Calculated properties

the gas-phase dissociative ionization e⁻ + SbCl2(OEt) → SbCl(OEt) + Cl⁺ + 2 e⁻ was studied in r2SCAN-D4//ωB97X-D3(BJ) (remark: not checked against measurements), where its thermodynamic energy threshold E_thr at 0 K equals 16.60 eV.
the elementary step CH₂CH* + O* → CH₂C* + OH* on Ru(10-15) was studied in optB88-vdW//rev-vdW-DF2 (remark: not checked against measurements), where its ΔE of reaction with adsorbates at infinite separation equals -0.30 eV.
A potassium dopant on an yttrium site (K_Y) in bixbyite Y₂O₃ (site 8a, first coordination shell 6 × O, average site–O distance 2.28 Å) was studied in HSE, where its nearest-neighbor K-O distance (charge state +1) equals 2.42 Å, its displacement of K from the lattice site in charge state +1 equals 0.78 Å, its nearest-neighbor K-O distance (charge state -1) equals 2.56 Å, its displacement of K from the lattice site in charge state -1 equals 0.03 Å, its nearest-neighbor K-O distance (charge state -2) equals 2.58 Å and its displacement of K from the lattice site in charge state -2 equals 0.00 Å.
Within RPBE//rev-vdW-DF2, the elementary step C₂H₄* + * → CH₂CH* + H* on Rh(111) (remark: not checked against measurements) is found to have a ΔE of reaction with adsorbates at infinite separation of 0.13 eV.
Within PBE0-D3(BJ)//ωB97X-D3(BJ), the gas-phase dissociative ionization e⁻ + MnCl(CO)2 → MnCl(CO)⁺ + CO + 2 e⁻ (remark: not checked against measurements) is found to have a thermodynamic energy threshold E_thr at 0 K of 8.01 eV.
Si-doped, O-deficient polar orthorhombic Pca2_1 ZrO₂ with Si on 3.12% of cation sites and uncompensated vacancies on 3.12% of O sites (fully relaxed (zero stress), one Zr₃₁SiO₆₂ SQS realization, single ferroelectric domain, Voigt axes 1 ∥ long lattice vector and 3 ∥ P counted from fluorite) was studied in GGA-PBEsol (remark: not checked against measurements), where its e33 equals -1.92 C m⁻², its e31 equals -1.25 C m⁻², its e32 equals -1.46 C m⁻², its e15 equals -0.20 C m⁻² and its e24 equals 0.85 C m⁻².
Within GGA-PBEsol, Sc-doped m-HfO₂ (P21/c), 6.25 cat% Sc, with 1.56% compensating O vacancies (fully relaxed, single Hf₃₀Sc₂O₆₃ SQS) is found to have a ⟨ε^S⟩, static relative permittivity of 18.0, a lowest principal static dielectric constant at constant strain of 15.1, a median principal value of the static relative permittivity tensor, constant strain of 18.7 and a highest principal static relative permittivity at constant strain of 20.3.
Within r²SCAN, an iron dopant on a gallium site (Fe_Ga) in beta-Ga₂O₃ (octahedral Ga site, charge +2, 3 unpaired electrons) is found to have an interatomic distance r between Fe and its 5th–6th closest O atoms of 1.96 Å and a Fe–O stretching force constant for the 5th to 6th nearest O atoms of 2.7 eV/Å².